PW6B95-D3(BJ)//ωB97X-D3(BJ) gives the pre-reactive complex for HF + cyclo-(NHSiH2NHSiH2) → NH2SiH2NHSiH2F (gas phase) (singlet; second reactant: a molecular model of a silazane ring of two Si; surface modeled: silicon nitride) (remark: not checked against measurements; a structure keeps a stray imaginary mode) an enthalpy at 298 K relative to the separated reactants of -29.6 kJ/mol.

ωB97M-V//ωB97X-D3(BJ) gives the entrance complex for the RuF4 + SiCl3F abstraction channel of the gas-phase RuF5 + SiCl3 reaction (quintet) (remark: not checked against measurements) an enthalpy at 298 K relative to the separated reactants of -79.4 kJ/mol.

PW6B95-D3(BJ)//ωB97X-D3(BJ) predicts that the product complex of the vapor-phase ligand redistribution In(CH3)3 + AlI3 → In(CH3)2I + Al(CH3)I2 (singlet) (remark: not checked against measurements) has an enthalpy at 298 K relative to the separated reactants of -170.2 kJ/mol.

ωB97M-V//ωB97X-D3(BJ) predicts that the reactant complex of the gas-phase ligand exchange Cu(Me-amd) + BH3 → CuH + BH2N(C(CH3)(NCH3))(CH3) (singlet; Me-amd: N,N'-dimethylacetamidinate) (remark: not checked against measurements) has an enthalpy at 298 K relative to the separated reactants of -110.4 kJ/mol.

r2SCAN-D4//ωB97X-D3(BJ) predicts that the product complex of the gas-phase silylation Ir(Me-amd)(CO)2 + SiH4 → Ir(SiH3)(CO)2 + HMe-amd (singlet; HMe-amd: N,N'-dimethylacetamidine, Me-amd: N,N'-dimethylacetamidinate) (remark: not checked against measurements) has an enthalpy at 298 K relative to the separated reactants of -60.4 kJ/mol.

PBE0-D3(BJ)//ωB97X-D3(BJ) gives the reactant complex of the gas-phase reaction Mo(cyclo[CH2CHCHCHCHCHCH])(CO)2 + SiF(OH)(OSiH3)2 → MoH(cyclo[CH2CHCHCHCHCHCH])(OSiF(OSiH3)2)(CO)2 (singlet; second reactant: a molecular model of a silanol beside a fluoride; surface modeled: silica) (remark: not checked against measurements) an enthalpy at 298 K relative to the separated reactants of -89.4 kJ/mol.

PW6B95-D3(BJ)//ωB97X-D3(BJ) gives the product complex of the gas-phase protolysis SiCl(CH3)3 + N2H4 → Si(CH3)3(NHNH2) + HCl (singlet) (remark: not checked against measurements) an enthalpy at 298 K relative to the separated reactants of 24.1 kJ/mol.

PW6B95-D3(BJ)//ωB97X-D3(BJ) gives an intermediate of the gas-phase ligand exchange Ni(CH2CHCH2)Cp + AlI3 → NiCpI + Al(CH2CHCH2)I2 (singlet, with both the old and the new bonds) (remark: not checked against measurements) an enthalpy at 298 K relative to the separated reactants of -90.6 kJ/mol.

PW6B95-D3(BJ)//ωB97X-D3(BJ) gives the reactant adduct in the vapor-phase ligand-exchange step MoI4 + SiH2Cl2 → MoClI3 + SiH2ClI (triplet) (remark: not checked against measurements) an enthalpy at 298 K relative to the separated reactants of -16.3 kJ/mol.

PBE0-D3(BJ)//ωB97X-D3(BJ) gives the reactant complex of the gas-phase ligand exchange NbI5 + BH3 → NbHI4 + BH2I (singlet) (remark: not checked against measurements) an enthalpy at 298 K relative to the separated reactants of -41.3 kJ/mol.

PW6B95-D3(BJ)//ωB97X-D3(BJ) predicts that the reactant complex of the gas-phase oxidative addition Ru(Me-amd)2(CO) + HCl → RuH(Me-amd)2Cl(CO) (singlet; Me-amd: N,N'-dimethylacetamidinate) (remark: not checked against measurements) has an enthalpy at 298 K relative to the separated reactants of -21.7 kJ/mol.

PW6B95-D3(BJ)//ωB97X-D3(BJ) predicts that the pre-reaction complex of the gas-phase reaction MoOF4 + SiH(OSiH3)3 → Mo(Si(OSiH3)3)(OH)F4 (singlet; second reactant: a molecular model of a hydride; surface modeled: silica) (remark: not checked against measurements) has an enthalpy at 298 K relative to the separated reactants of -59.7 kJ/mol.

PBE0-D3(BJ)//ωB97X-D3(BJ) predicts that the reactant complex of the gas-phase ligand exchange IrCl3 + Si2H6 → IrHCl2 + SiH3SiH2Cl (triplet) (remark: not checked against measurements; strong spin-orbit coupling is left out) has an enthalpy at 298 K relative to the separated reactants of -138.6 kJ/mol.

PW6B95-D3(BJ)//ωB97X-D3(BJ) predicts that an intermediate of the gas-phase reaction Al(CH3CH(CH3)O)(CH3)2 + Si(NH2)(OSiH3)3 → Al(CH3)2(NH2) + Si(OSiH3)3(OCH(CH3)2) (singlet, with both the old and the new bonds; second reactant: a molecular model of an amino group on oxide; surface modeled: silicon oxynitride) (remark: not checked against measurements) has an enthalpy at 298 K relative to the separated reactants of -119.4 kJ/mol.

PW6B95-D3(BJ)//ωB97X-D3(BJ) predicts that the precursor complex for gas-phase formation of Mo(NH2)(OH)Cl3 by addition of MoOCl3 and NH3 (doublet) (remark: not checked against measurements) has an enthalpy at 298 K relative to the separated reactants of -120.5 kJ/mol.

PW6B95-D3(BJ)//ωB97X-D3(BJ) gives the complex formed between HfCl4 and HOSiH2OSiH2OH in the gas phase before they react to yield Hf(OSiH2OSiH2OH)Cl3 and HCl (singlet; second reactant: a molecular model of a pair of neighbouring silanols; surface modeled: silica) (remark: not checked against measurements) an enthalpy at 298 K relative to the separated reactants of -123.6 kJ/mol.

PW6B95-D3(BJ)//ωB97X-D3(BJ) predicts that the reactant complex of the gas-phase reaction Ru(C2H5)Cp(CO) + cyclo[NHSiH2NHSiH2] → RuH(cyclo[NSiH2NHSiH2])(C2H5)Cp(CO) (singlet; second reactant: a molecular model of a silazane ring of two Si; surface modeled: silicon nitride) (remark: not checked against measurements; a structure keeps a stray imaginary mode) has an enthalpy at 298 K relative to the separated reactants of -98.9 kJ/mol.

ωB97M-V//ωB97X-D3(BJ) predicts that an intermediate of the gas-phase ligand exchange Ti(N(CH3)2)3Cp + BH3 → TiH(N(CH3)2)2Cp + BH2N(CH3)2 (singlet, with both the old and the new bonds) (remark: not checked against measurements) has an enthalpy at 298 K relative to the separated reactants of -162.9 kJ/mol.

ωB97M-V//ωB97X-D3(BJ) gives an intermediate in the gas-phase addition of HCHO to WO2Cl2 to form W(HCOO)(OH)Cl2 (singlet, whose only reacting bonds are the old H-C and the new C-O) (remark: not checked against measurements; strong spin-orbit coupling is left out) an enthalpy at 298 K relative to the separated reactants of -30.9 kJ/mol.

r2SCAN-D4//ωB97X-D3(BJ) predicts that the pre-reactive complex for the oxidative addition reaction RhCl(PF3) + H2 → RhH2Cl(PF3) in the gas phase (triplet) (remark: not checked against measurements) has an enthalpy at 298 K relative to the separated reactants of -20.0 kJ/mol.

PBE0-D3(BJ)//ωB97X-D3(BJ) gives an intermediate of the gas-phase ligand exchange BCl3 + Al(N(CH3)2)3 → BCl2N(CH3)2 + Al(N(CH3)2)2Cl (singlet, with both the old and the new bonds) (remark: not checked against measurements) an enthalpy at 298 K relative to the separated reactants of -172.1 kJ/mol.

ωB97M-V//ωB97X-D3(BJ) predicts that an intermediate of the gas-phase oxidative addition RhCp + H2 → RhH2Cp (triplet, with both the old and the new bonds) (remark: not checked against measurements) has an enthalpy at 298 K relative to the separated reactants of -67.5 kJ/mol.

r2SCAN-D4//ωB97X-D3(BJ) predicts that a ligand-exchange intermediate for AlF3(g) + AlI3(g) → AlF2I(g) + AlFI2(g) (singlet, with both the old and the new bonds) (remark: not checked against measurements) has an enthalpy at 298 K relative to the separated reactants of -154.3 kJ/mol.

PW6B95-D3(BJ)//ωB97X-D3(BJ) predicts that the TaI4···CH3I product complex formed by gas-phase abstraction from TaI5 by CH3 (doublet) (remark: not checked against measurements; strong spin-orbit coupling is left out) has an enthalpy at 298 K relative to the separated reactants of -86.3 kJ/mol.

r2SCAN-D4//ωB97X-D3(BJ) gives the complex formed between Hf(CH3CH2NCH3)4 and SiH3OH in the gas phase before they react to yield Hf(CH3CH2NCH3)3(OSiH3) and CH3CH2NHCH3 (singlet; second reactant: a molecular model of a lone silanol, in its smallest model; surface modeled: silica) (remark: not checked against measurements) an enthalpy at 298 K relative to the separated reactants of -61.7 kJ/mol.

ωB97M-V//ωB97X-D3(BJ) predicts that the product complex of the gas-phase silylation Ru(EtCp)(dmpd) + SiH4 → Ru(SiH3)(dmpd) + EtCpH (singlet; EtCpH: 1-ethylcyclopentadiene, dmpd: 2,4-dimethylpentadienyl) (remark: not checked against measurements) has an enthalpy at 298 K relative to the separated reactants of 7.5 kJ/mol.

r2SCAN-D4//ωB97X-D3(BJ) gives the ScCl3···H2O2 precursor complex on the gas-phase protolysis pathway to Sc(OOH)Cl2 + HCl (singlet) (remark: not checked against measurements) an enthalpy at 298 K relative to the separated reactants of -114.7 kJ/mol.

r2SCAN-D4//ωB97X-D3(BJ) predicts that the reactant complex of the gas-phase protolysis TaF5 + HN(CH3)2 → Ta(N(CH3)2)F4 + HF (singlet) (remark: not checked against measurements) has an enthalpy at 298 K relative to the separated reactants of -144.2 kJ/mol.

ωB97M-V//ωB97X-D3(BJ) predicts that an intermediate of the gas-phase ligand exchange MoCl4 + BH3 → MoHCl3 + BH2Cl (triplet, with both the old and the new bonds) (remark: not checked against measurements) has an enthalpy at 298 K relative to the separated reactants of -67.7 kJ/mol.

PW6B95-D3(BJ)//ωB97X-D3(BJ) predicts that the reactant complex of the gas-phase oxidative addition Ru(CH3)Cp(CO) + NH3 → RuH(CH3)(NH2)Cp(CO) (singlet) (remark: not checked against measurements) has an enthalpy at 298 K relative to the separated reactants of -106.6 kJ/mol.

PBE0-D3(BJ)//ωB97X-D3(BJ) predicts that the reactant adduct in the vapor-phase ligand-exchange step CuCl + SiH2Cl2 → CuH + SiHCl3 (singlet) (remark: not checked against measurements) has an enthalpy at 298 K relative to the separated reactants of -87.7 kJ/mol.

r2SCAN-D4//ωB97X-D3(BJ) gives the product complex of the gas-phase ligand exchange Rh(hfac)(CO)2 + AlH3 → RhH(CO)2 + AlH2(hfac) (singlet; hfac: hexafluoroacetylacetonate) (remark: not checked against measurements) an enthalpy at 298 K relative to the separated reactants of -266.0 kJ/mol.